amorphous InGaZnO4, H atom (neighbours Zn at 1.75 Å (which has 3 O), In at 1.87 Å (4 O); nearest O at 2.76 and 2.76 Å; H at 2.13 Å) at an O vacancy holding two H (charge +1; as two H on metals; the missing O was bonded to 2 In, 1 Ga and 1 Zn; nearest metals In at 2.1 Å, Zn at 2.2 Å, Ga at 2.3 Å, In at 2.7 Å and Zn at 3.1 Å); HSE06 on r²SCAN geometries (remark: a learned potential made the glass; the structure isn't a minimum in HSE06; this form is never the stable one in HSE06); site-projected s spin magnetisation (PAW sphere): 0.014 electrons